Computed values

| compound | case | method | remark | Cl 2p3/2 binding energy shift relative to Cl bonded to B in gas-phase BCl<sub>3</sub> [eV] |
|---|---|---|---|---|
| hydroxylated monoclinic HfO<sub>2</sub>(001) surface (7.6 bridging OH/nm²) | Cl atom (bonded to B; accepting an H bond from O; one of 2 alike) of intact adsorbed BCl3, surface coverage 0.95 nm⁻² | HSE06 ΔSCF on r2SCAN+rVV10 geometries | not checked against measurements | -2.59 |